Simulation summary

crystal  case  theory  remark  result
BAs:Be (F-43m, N_Be = 5.7×10²⁰ cm⁻³, 1.56% of B sites)  periodic charge-neutral doping, pristine r2SCAN lattice constants, SOC not included  DFT (r2SCAN)  not checked against measurements  VBM shift upon doping, with host-core alignment 0.083 eV; band-unfolding weight of the VBM state 96 %; Be share of the VB edge 1.6 %; doping-induced conduction band edge shift (aligned at the host cores) 0.039 eV; remaining spectral weight at the bottom of the conduction band 99 %; projection of the CBM state onto Be 0.4 %
gaseous ZrBr4  name: zirconium tetrabromide  binary-encounter-Bethe (BEB) theory on G0W0 levels//ωB97X-D3(BJ)  not checked against measurements  σ$_{max}$ (total electron-impact ionization) 20.9 Å²; electron energy at the peak of the ionisation cross section 62 eV
the aqueous half-reaction [Cu(H2PO4)2(H2O)4] + e⁻ ⇌ [Cu(H2PO4)2(H2O)]⁻ + 3 H2O  ligand, in any protonation state: phosphate  ωB97M-V/C-PCM//B3LYP-D4 with no outer waters and a literature proton hydration energy  the same calculation in ωB97M-V/SMD missed its lab check  E⁰ vs. standard hydrogen electrode 0.41 V
non-crystalline In-Zn oxide of metal composition In:Zn = 1:2  O atom (bonded to 1 In and 3 Zn; 2.66 Å from the defect) at an O vacancy holding two H (charge +2; as one H on metal and a hydroxyl; the missing O was bonded to 2 In and 2 Zn; nearest metals Zn at 1.9 Å, In at 2.4 Å, Zn at 2.7 Å, In at 2.7 Å and Zn at 3.1 Å)  DFT (r2SCAN)  such values missed their lab check; a learned potential made the glass; the sign means little, as η is near 1  ¹⁷O C_Q 2.57 MHz; EFG asymmetry parameter η 0.97
reaction Ni(CH2CHCH2)(Cp)* → Ni(CH2CHCH2)* + (Cp)* on Ni/Si-terminated NiSi(111) precovered with 2.6 H per nm²  supercell area of 1.16 nm²  harmonic transition-state theory on r2SCAN+rVV10//rev-vdW-DF2  the same calculation in rev-vdW-DF2 missed its lab check on clean surfaces' barriers; the barrier may be too high, as the path starts above the reactants' lowest state; the layer rearranges into a higher form than its reference, and a lower one may exist; DFT didn't follow the whole path; may be too fast, as any rise to the separated fragments isn't counted  log10(reaction probability per collision from the gas) at 300 °C, site blocking by the layer ignored 0.0
Zn2SnO4 (P4122) with Si on 6.25% of the Zn sites (1.5×10²¹ cm⁻³)  periodic array of neutral dopants, site beside 4 O, at the undoped r2SCAN lattice, site symmetry 2, no spin-orbit coupling  DFT (r2SCAN)  the same calculation in HSE06 missed its lab check; another form is close in energy, and other methods may prefer it  Fermi energy E$_{F}$ above the valence-band maximum (VBM) 3.745 eV; shift of the absorption edge to higher energy 1.739 eV; optical (conductivity) effective mass of electrons 0.618 mₑ; unscreened Drude plasma energy 2.62 eV
aqueous cleavage of the Si-N bond of Si(OSi(OH)3)(OH)2-NHSiH3 (a cluster model of nitride with silica on it) by F⁻ with NH4⁺  3 extra explicit H2O, [preassociated etchant] = 1 M, associative mechanism  ωB97M-V/SMD//B3LYP-D4  this method missed its lab check  ΔG of the product complex vs. separated reactants (25 °C) -11.2 kJ/mol
first intermediate in the aqueous cleavage of the Si-N bond of Si(SiH3)(NH2)2-NHSiH3 (a cluster model of silicon-rich nitride) by HF with H3O⁺  3 further explicit waters, etchant at 1 mol/L, its parts already together, associative path; at this point: adduct  ωB97M-V/SMD//B3LYP-D4  -  Wiberg bond index of the newly formed Si–O bond 0.45